DFT results

| Compound | Space group | Method | Remark | avg. NN distance at the As site (4 neighbors) [Å] |
|---|---|---|---|---|
| In<sub>2</sub>GaAlP<sub>3</sub>As | No. 8 | DFT-r2SCAN | - | 2.524 |
| Li<sub>6</sub>AsO<sub>5</sub>I | No. 216 | DFT-r2SCAN | doubtful: two programs disagree under PBEsol | 1.693 |
| GaAlAs2 | P2/m | DFT-r2SCAN | - | 2.470 |
| GaAl<sub>2</sub>AsP<sub>2</sub> | No. 8 | DFT-r2SCAN | - | 2.443 |
| InGa<sub>4</sub>AlNAs<sub>5</sub> | No. 8 | DFT-r2SCAN | - | 2.461 |
| Ga<sub>2</sub>Al<sub>2</sub>AsSb<sub>3</sub> | No. 8 | DFT-r2SCAN | - | 2.509 |
| In<sub>3</sub>AlP<sub>3</sub>As | No. 8 | DFT-r2SCAN | - | 2.597 |